Q: What does r2SCAN meta-GGA give for YMoN3 (Ama2)?
A: The computed energy gap is 1.27 eV.

Q: What does HSE06 hybrid DFT give for Zn3Se2Te (Imm2) ((001) plane strained biaxially by -3%)?
A: The computed energy gap is 2.03 eV.

Q: What does HSE06 hybrid DFT give for In4Al4SbAs7 (R3m)?
A: The computed energy gap is 0.26 eV.

Q: What does DFT (PBEsol) give for TiP2O6F2 (P-3m1)?
A: The computed energy gap is 2.44 eV.